Simulation summary

* Rb4SeS4 (space group P-43m, no. 215): GGA-PBEsol (remark: doubtful: it includes the strain energy of another functional's geometry) formation energy -0.69 eV per atom
* intermetallic CeAl4 (space group I4/mmm, no. 139): GGA-PBEsol magnetic moment 0.12 μB per atom
* BaAlGaO3Cl2 (space group P-62c): AM05 electron effective mass 0.36 electron masses
* strontium lead zirconium oxide SrPbZr2O6 (space group I-42m, no. 121), under uniaxial strain of +2% in the [100] direction: SevenNet-0 (machine-learned potential) energy relative to the unstrained cell 3.048 meV/atom, uniaxial stress, positive in tension 3.402 GPa
* hexagonal titanium diboride, -2% isotropic strain within the (11-20) plane: r²SCAN lowest optical phonon at the zone centre (negative if imaginary) 531.7 cm⁻¹
* intermetallic Sc4Ru2InAl (space group Pmmm, no. 47): PET-OMat-S (machine-learned potential) volume 18.9 Å³ per atom
* RbF, sheet, on the lattice of CsF: HSE theoretical smallest direct gap 6.317 eV
* Al4P3As (space group Amm2, no. 38): LDA (remark: doubtful: it includes the strain energy of another functional's geometry) formation energy -0.56 eV per atom
* magnesium yttrium niobium oxide Mg4YNbO8 (space group I-4, no. 82): LDA hole mass (harmonic mean over directions) 3.711 m_e
* magnesium zinc telluride MgZnTe2 (space group P-4m2, no. 115): r²SCAN theoretical band gap 2.01 eV
* Si5GeN8 (space group Cc, no. 9), +2.25% shear, axes [001] and [010]: GFN1-xTB (tight binding) electron effective mass 1.16 electron masses
* Mo2MnSi (space group Fm-3m): MACE-MPA-0 (machine-learned potential) (remark: not the ground state) bulk modulus 215 GPa